Simulation summary

With PBEsol+SOC, we obtain for Ge1 Mg4 Mn4 Si3 [I4mm, No. 107] (remark: not the ground state) a net spin moment of 0.6 μ_B/atom. Calculations on CaScAu2Pb2 [P-3m1] with PET-OMat-S (machine-learned potential) yield a compression modulus of 47 GPa. With r2SCAN, we obtain for Zn7S2Se2Te3 [R3m] a cell volume per atom of 24 Å3/atom. With PBEsol, we obtain for Mo1 N4 V3 [P6̄m2, No. 187] an enthalpy of formation of -1.2 eV atom⁻¹. Calculations on O4 Sb1 Sc1 [Cmmm, No. 65] (on the lattice of ScBiO4) with r2SCAN yield a lowest zone-center optical phonon frequency (negative if imaginary) of 163.8 cm⁻¹. Calculations on Co1 O3 Sn1 [R3̄, No. 148] with HSE06 yield a crystal density of 6.586 g/cm^3, a mean nearest-neighbor separation of 2.035 Å, a unit-cell parameter a of 5.289 Å, a cell parameter along the c axis of 14.09 Å and a mean distance between the cobalt site and the 6 closest atoms of 2.152 Å. With PBEsol, we obtain for Sc2C [R-3m] an enthalpy of formation of -0.5 eV atom⁻¹. With LAK, we obtain for ZrIr2Li [P4/mmm] a density of states N(E) averaged over approximately EF ± 0.2 eV of 0.582 states/eV per atom. Calculations on Au1 H2 Li1 [R3̄m, No. 166] with PET-MAD-S 1.6 (machine-learned potential) yield a cell volume per atom of 11 Å3/atom. Calculations on Os2 Pb1 Ti1 [Fm3̄m, No. 225] with HISS yield a G_VRH of 131.1 GPa, a VRH-averaged elastic modulus E of 337.3 GPa, a C11 of 425.3 GPa, a C12 of 182.8 GPa, a C44 of 138.0 GPa and a Poisson's ratio (Voigt–Reuss–Hill average) of 0.287. Calculations on Fe3 Mn2 [Fmmm, No. 69] with PBEsol yield a density of states N(E) averaged over approximately EF ± 0.2 eV of 1.321 states/eV per atom, a spin polarization ratio near the Fermi energy of 46.85 % and a largest local magnetic moment (spin contribution) of 2.233 μ_B. Calculations on CaZrPd2 [P4/mmm] with PET-OMat-S (machine-learned potential) yield a cell volume per atom of 21 Å3/atom. Calculations on c-BN (+0.5% biaxial strain in the (111) plane) with HSE06 yield a computed energy band gap of 5.9 eV. Experimentally, unstrained BN (zincblende, F-43m) has a band gap of 6.4 eV (300 K, indirect). Calculations on Ag1 Co3 Nb1 Ni1 [R3m, No. 160] with PBEsol yield a net spin moment of 0.4 μ_B/atom. Calculations on F2 K1 Rb1 [R3̄m, No. 166] with r2SCAN yield an enthalpy of formation of -2.9 eV atom⁻¹. Calculations on fluorite-type PtSn₂ (+2% biaxial strain in the (111) plane) with optB86b-vdW yield a lowest zone-center optical phonon frequency (negative if imaginary) of 114.0 cm⁻¹.